DFT results

NHN/Mo(110) by RPBE//rev-vdW-DF2 (remark: the same calculation in rev-vdW-DF2 missed its lab check) => reaction energy of formation from gaseous NH3 and gaseous H2 0.60 eV
chlorine-on-oxygen substitutional defect in InGaZnO4 (amorphous), O site originally coordinated by Ga (1.82 Å), Zn (2.01 Å) and In (2.11 Å), E_F at the CBM, referenced to ½Cl2 and ½O2 by HISS (remark: a learned potential made the glass; not checked against measurements; one site in one model) => formation energy in charge state +1 2.27 eV
CN adsorbed on Ru(0001) with a precoverage of 7.9 CH nm⁻², surface cell area 1.02 nm² by rev-vdW-DF2 (remark: this method missed its lab check on clean surfaces; the layer has a lower arrangement that the search missed) => formation energy relative to CH4(g), NH3(g) and H2(g) 1.93 eV, change in adsorbate binding energy from the clean surface (positive = weakened, negative = strengthened) 0.24 eV